Simulation summary

formula; space group; system; method; remark; result
Sr3CoO6; #12; -; r2SCAN; -; min. optical phonon freq. at Γ (imag. as negative) 69.71 cm^-1
Ni2AuZn; #65; -; PET-OMat-S (machine-learned potential); -; min. optical phonon freq. at Γ (imag. as negative) 51.89 cm^-1
CsRbLiInH6; #156; +1.6% biaxial strain in the (0001) plane, other dimensions held; r2SCAN; -; "min. optical phonon freq. at Γ (imag. as negative) 42.05 cm^-1; mean electronic dielectric constant ε∞ 3.232; zero-frequency electronic refractive index (directional average) 1.798; refractive index difference ne − no 0.057"
Cd3MgSe3Te; #156; -; PBEsol; -; min. optical phonon freq. at Γ (imag. as negative) 26.60 cm^-1
CdB2GeO6; #148; -; LDA; -; min. optical phonon freq. at Γ (imag. as negative) 146.5 cm^-1
Y3LuCo4; #8; at 7.5 GPa; PET-MAD-S 1.6 (machine-learned potential); -; min. optical phonon freq. at Γ (imag. as negative) 88.44 cm^-1
F; #64; -; PBEsol+D3(BJ); doubtful: it relaxed to a cell whose proportions differ from the given one's by over 8%; min. optical phonon freq. at Γ (imag. as negative) 58.88 cm^-1
NbCo5; P-62m; -; HSE06; doubtful: the cell isn't fully relaxed; min. optical phonon freq. at Γ (imag. as negative) -498.0 cm^-1
Cs2TlCl3; #71; -1.5% biaxial strain in the (001) plane; PBEsol; -; min. optical phonon freq. at Γ (imag. as negative) -39.97 cm^-1
InGa2Sb2As; #44; -; PET-OMAD-S (machine-learned potential); -; "min. optical phonon freq. at Γ (imag. as negative) 49.33 cm^-1; mean κ_lat (T = 300 K) 11.81 W/m·K; orientation-averaged phonon thermal conductivity at 300 K for isotopically pure material 11.91 W/m·K"
LiGeP; #160; -; PET-OMat-S (machine-learned potential); -; "min. optical phonon freq. at Γ (imag. as negative) 175.7 cm^-1; mean κ_lat (T = 300 K) 3.945 W/m·K; basal-plane (⊥ c) lattice thermal conductivity at T = 300 K 5.055 W/m·K; c-axis phonon thermal conductivity κph at T = 300 K 1.726 W/m·K; orientation-averaged phonon thermal conductivity at 300 K for isotopically pure material 4.037 W/m·K"
In2NP; #156; -; PBEsol; -; min. optical phonon freq. at Γ (imag. as negative) 39.57 cm^-1